Formula  Space group  Case  Method  Remark  Result
ScAl  No. 221  point defect Ar_i, argon in its most stable position, adjacent to 2 Al and 4 Sc, with off-site displacement of host Al  r2SCAN  rough, from a coarse k-mesh  relaxation volume 29.3 Å³
adsorbate-free cubic-phase TaN(100) with structural distortion  -  C atom (bonded to N and 5 Ta of the surface) of reacted CF (split into C (on N and Ta) and F (on Ta)), adsorption density 0.65 nm⁻²  r2SCAN on r2SCAN+rVV10 geometries  the thin slab distorts; the surface is metastable, as it has a lower form; other products may be lower  Bader charge of C (ground state) -0.60 e; Bader charge of C (with the core hole, counting its charge) -1.08 e; adsorbate's gain of Bader electrons with the core hole (which overstates the charge transfer) 1.48
amorphous 1:1:2 indium-gallium-zinc oxide  -  Zn atom (bonded to 4 O; 3.57 Å from the defect) at an O vacancy holding one H (charge -1; as H on metal; the missing O was bonded to 1 In, 1 Ga and 2 Zn; nearest metals In at 1.6 Å, Ga at 1.6 Å, Zn at 2.5 Å, Ga at 2.9 Å and Zn at 2.9 Å)  HSE06 on r2SCAN geometries  such values missed their lab check; a learned potential made the glass; metals trap two of the electrons, and in HSE06 such forms are almost never as stable as charge +1  quadrupole coupling C_Q of ⁶⁷Zn -18.5 MHz
gaseous TaMeCl4  -  name: tetrachloro(methyl)tantalum  binary-encounter-Bethe (BEB) theory on G0W0 levels//ωB97X-D3(BJ)  not checked against measurements  total electron-impact ionization cross section at 12 eV 0.234 Å²; total electron-impact ionization cross section at 15 eV 2.77 Å²; total electron-impact ionization cross section at 20 eV 8.21 Å²; total electron-impact ionization cross section at 30 eV 15.2 Å²; total electron-impact ionization cross section at 50 eV 20.4 Å²; total electron-impact ionization cross section at 70 eV 21.3 Å²
elementary step CH3N(CH3)CH2CH(O)N(CH3)CH3* + * → CH3N(CH3)CH2CHN(CH3)CH3* + O* on Co(0001)  -  -  optB88-vdW//rev-vdW-DF2  not checked against measurements  reaction energy (each species adsorbed separately) -0.23 eV
non-crystalline Ga-Zn oxide of metal composition Ga:Zn = 2:1  -  O atom (bonded to 1 Ga and 2 Zn; 3.83 Å from the defect) at an O vacancy (charge +2; the missing O was bonded to 2 Ga and 2 Zn; nearest metals Ga at 2.2 Å, Zn at 2.4 Å, Ga at 2.4 Å, Zn at 2.7 Å and Zn at 2.8 Å)  LAK on r2SCAN geometries  such values missed their lab check; a learned potential made the glass  quadrupole coupling C_Q of ¹⁷O 5.09 MHz
elementary step cyclo[CH2CH2CH2CH2CH2]* → cyclo[CH2CH2CH2CH2CH]* + H* on the Co/Si-terminated CoSi2(110) surface  -  -  rev-vdW-DF2  -  C-H distance in the transition state (breaking bond) 1.76 Å; magnitude of the transition state's imaginary frequency (rigid slab) 714 cm-1; net Bader charge on the adsorbate in the transition state -0.24 e; zero-point correction to the forward barrier -0.12 eV
OH⁻-induced splitting of the Ge–N bond in the oxidized germanium nitride surface model GeF3-NH2 under aqueous conditions  -  explicit solvation by 3 further H2O, 1 mol dm⁻³ etchant, by an associative mechanism  DLPNO-CCSD(T)/CBS//B3LYP-D4 plus ωB97M-V/SMD solvation  this method missed its lab check  Gibbs energy of the fourth transition state relative to the separated reactants (Ge-N breaks, 25 °C) -77.5 kJ/mol; Gibbs energy of the product complex relative to the separated reactants (25 °C) -105.6 kJ/mol
B substituting for Si, plus added H, near the SiO2/Si(001) interface in structural model 3  -  distance from interface 1 into the Si: 7.7 Å  HISS  one site in one model; not checked against measurements  binding energy (positive if bound) relative to a free H atom (charge -1 before and after) 0.99 eV; binding energy (positive if bound) relative to a free H atom (Fermi level at the VBM of Si) 2.58 eV; binding energy (positive if bound) relative to a free H atom (Fermi level at mid-gap of Si) 1.88 eV; binding energy (positive if bound) relative to a free H atom (Fermi level at the CBM of Si) 1.18 eV
diamond cubic Si  Fd-3m  Se on Si's site next to Sn on Si's site, net spin 1 μB at charge +1 and 0 μB at charge 0  HSE06  such values missed their lab check  emission width at 0 K (electron capture at charge +1) 0.05 eV; emission width at 0 K (hole capture at charge 0) 0.06 eV
reaction ZrF4* + H* → ZrF3* + HF* on Si-terminated ZrSi2(021) (axes c < a < b)  -  -  optB88-vdW//rev-vdW-DF2  the same calculation in rev-vdW-DF2 missed its lab check; the path's real top is probably higher; only an estimate, as no saddle converged  activation barrier from the separately adsorbed reactants 2.05 eV
MoOCl(ads) → MoO(ads) + Cl(ads) on Mo3Si(110) (Si termination, Si precoverage 14.8 nm⁻²)  -  1.35 nm² surface supercell  r2SCAN+rVV10//rev-vdW-DF2  the same calculation in rev-vdW-DF2 missed its lab check on clean surfaces' barriers; the surface itself rearranges; an adsorbed state may be short-lived; the layer rearranges into a higher form than its reference, and a lower one may exist; the layer has a lower arrangement that the search missed  reverse activation barrier from the separately adsorbed products 0.09 eV
La,H-codoped polar orthorhombic Hf0.5Zr0.5O2 (Pca2₁) with La on 6.25% of cation sites and H on 3.12% of anion sites  -  stress-free, one Hf15Zr15La2O62H2 SQS, homogeneous ferroelectric reversal along the tetragonal-mediated path  HSE06 on r2SCAN+rVV10 geometries  not checked against measurements  switching barrier 61.2 meV per formula unit
outward diffusion of S at the Al/Co-terminated CoAl(110) surface  -  1.5 S atoms/nm², from its most stable site 2.15 to 4.3 Å deep to that on the surface  RPBE on rescaled rev-vdW-DF2 geometries  not checked against measurements; magnetic, but relaxed without spin; metastable, as a structure with a displaced host atom lies lower; the saddle leads to a state with a displaced host atom; not the effective barrier, as the route passes a lower minimum that would trap the atom  energy of the saddle point relative to the starting site (without zero-point energy) 1.19 eV
bare Ge(100) in the p(2×2) buckled-dimer reconstruction  -  Si atom (bonded to 3 H and N) of intact adsorbed SiH3(NiPr2), adsorption density 0.78 nm⁻²  HSE06 ΔSCF on r2SCAN+rVV10 geometries  its lab check passed, but had no case like this  core-level Si 2p3/2 binding energy (from the vacuum level of the adsorbate-free surface, calibrated to one measured line) 106.09 eV
Ta4N3  I4/mmm  Ag on Ta's site, vacancy-ordered rock-salt structure, the lowest of the inequivalent sites  PBEsol on r2SCAN geometries  not checked against measurements  solution energy (against bulk Ag and bulk Ta) 3.11 eV
bilayer of GaSe-type Ga2SeTe (Te-Ga-Ga-Se from the bottom) on SnSe2 in AbC BaaB stacking  -  stacking listed bottom to top, anions in uppercase, layers strained to a common in-plane lattice constant  optB86b-vdW  not checked against measurements; rough, as the gap is nearly or fully closed  valence band maximum relative to the vacuum above -5.381 eV; conduction band minimum relative to the vacuum above -5.454 eV
O vacancy with 2 La in place of 2 Hf beside it near the interface of orthorhombic HfO2(100) on amorphous SiO2  -  0.3 Å from interface 1, on the orthorhombic HfO2 side  HSE06  one site in one model; this method missed its lab check  transition level above valence band of orthorhombic HfO2 (0/-2) 4.81 eV
layered hexagonal (held flat) Al0.75Sc0.25N with Hf on 6.25% of the cation sites and compensating vacancies on 2.08% of the cation sites  -  clamped to the wurtzite phase's (0001) plane at -1% biaxial strain, one quasi-random Al32Sc12Hf3N48 cell  r2SCAN  the same calculation in HSE06 missed its lab check  theoretical band gap (counting any defect levels) 2.02 eV
reaction Si3H8* → SiH3SiHSiH3* + H* on Ru/Si-terminated CsCl-type RuSi(110) with 2.1 trimethylenemethane (tmm) per nm² preadsorbed  -  0.97 nm² cell, tmm: trimethylenemethane  optB88-vdW//rev-vdW-DF2  the same calculation in rev-vdW-DF2 missed its lab check on clean surfaces' barriers; the barrier may be far too high, as the path may not begin at the reactant's lowest pose; the clean surface was searched harder than the layer  energy of the transition state less that on the clean surface, both relative to the gas 0.74 eV
wurtzite GaN  P63mc  Fe on Ga's site next to Mg on Ga's site, charge 0, spin 2, about Cs symmetry, nucleus: Fe with 4 N at 1.85 to 1.93 Å, part of the defect and with the most spin  r2SCAN on HSE06 geometries  -  net spin on the atom (in its Voronoi cell) 3.493 electrons
(111) facet of Y2O3 in the bixbyite structure, hydroxylated to 3.1 bridging OH per nm²  -  adsorbed product of the step O-H* + AlMe3 → O-AlMe2* + CH4, adsorption density 0.52 nm⁻²  r2SCAN on r2SCAN+rVV10 geometries  the product may have lower forms  shift of the vacuum level by the adsorbate (relative to the adsorbate-free surface) 0.63 eV
gaseous GeH(vinyl)  -  name: hydrido(vinyl)germanium  binary-encounter-Bethe (BEB) theory on G0W0 levels//ωB97X-D3(BJ)  not checked against measurements  electron energy at the peak of the ionization cross section 61 eV
Ti-O bond breaking by acid hydrolysis (H3O⁺, aqueous) in the Ti(OH)2F-OTi(OH)3 cluster model of TiO2  -  3 additional explicit water molecules, 1 M etchant, hydrolysis  ωB97M-V/SMD//B3LYP-D4  this method missed its lab check; the change with temperature is unreliable; the metal has fewer neighbors than in many solids, so may react far more easily than its film; the metal may hold too few waters; ωB97M-V's barriers on metals are below measured ones; forms with a further bridge, which can be much lower, were left out  Gibbs energy barrier at 160 °C (largest rise from the reactants or any minimum reached first) 48.0 kJ/mol; log10 of the Eyring rate per bond in s⁻¹ (160 °C, 1 mol/L of etchant) 7.2
indium(III) phosphide  -  point defect Mo_In, N↑ − N↓ equivalent to 2 μB at q = +1 and 1 μB at q = 0  HSE06  such barriers missed their lab check, and real ones can be far lower  classical capture barrier from the configuration-coordinate curves (electron capture at charge +1) 0.11 eV; Marcus capture barrier (electron capture at charge +1) 0.11 eV; Marcus capture barrier (hole capture at charge 0) 2.36 eV
clean TiN(100)  -  surface Ti atom (bonded to 5 N, and to S of the adsorbate; level with the adsorbate-free surface's top heavy atom; one of 2 alike) beside the adsorbed product of the step H2S → SH* + H* (H2S dissociates at a bond to H), adsorption density 0.86 nm⁻²  r2SCAN+rVV10  the product may have lower forms  shortest bond length Ti-N 2.11 Å; longest bond length Ti-N 2.14 Å; bond length Ti-S (to the adsorbate) 2.64 Å
gaseous TiMeCl  -  name: chloro(methyl)titanium  binary-encounter-Bethe (BEB) theory on G0W0 levels//ωB97X-D3(BJ)  not checked against measurements  electron-impact ionization rate coefficient (Maxwellian electrons, kT = 2 eV) 5.3e-16 m³/s; electron-impact ionization rate coefficient (Maxwellian electrons, kT = 3 eV) 3.6e-15 m³/s; electron-impact ionization rate coefficient (Maxwellian electrons, kT = 5 eV) 2e-14 m³/s; electron-impact ionization rate coefficient (Maxwellian electrons, kT = 10 eV) 9.2e-14 m³/s
moly disilicide  No. 139  interstitial fluorine diffusion, slowest direction, parallel to [001]  r2SCAN + harmonic transition-state theory  not checked against measurements; most of the impurity would be trapped at vacancies, so a measured diffusivity would be lower  log10 of the diffusivity in m²/s (100 °C) -16.8; log10 of the diffusivity in m²/s (400 °C) -12.1; log10 of the diffusivity in m²/s (800 °C) -10.0; activation energy of diffusion (Arrhenius slope at 400 °C) 0.77 eV; log10 of the diffusion prefactor D0 in m²/s (400 °C) -6.3
β-Si3N4(0001) with NH2 and NH coverages of 6.0 and 6.0 nm⁻²  -  band of the symmetric N-H stretch of weakly hydrogen-bonded NH2 bonded to Si (2 modes per cell) at the reacting site after the step Ru(dmbd)(CO)3 → Ru(dmbd)(CO)2* + CO (dmbd = 2,3-dimethylbutadiene), 1.5 nm² supercell  r2SCAN+rVV10  such values missed their lab check in r2SCAN+rVV10; the product may have lower forms  harmonic wavenumber (intensity-weighted mean) 3516 cm-1; harmonic wavenumber with D in place of H 2542 cm-1
α-Al2O3  R-3c  Bi on Al's site, charge +1, spin 1/2, about C3 symmetry  r2SCAN on HSE06 geometries  -  net spin on all the Al atoms -0.01 electrons; net spin on all the Bi atoms 0.24 electrons; net spin on all the O atoms 0.77 electrons
ordered In0.5Al0.5P  No. 115  point defect Ce_In  r2SCAN  -  Bader charge of the Ce atom (defect charge +1) 1.73 e; Bader charge of the Ce atom (defect charge 0) 1.66 e
clean RuO2(110) surface  -  ordered monolayer of the amine C12H27N (R-NH2 → RNH2*, R = dodecyl), 5.1 molecules per square nanometre, with 2 in the computational cell  BEEF-vdW on rev-vdW-DF2 geometries  not checked against measurements; r2SCAN+rVV10's magnetism here may be an artefact  work function of the uncoated surface 5.78 eV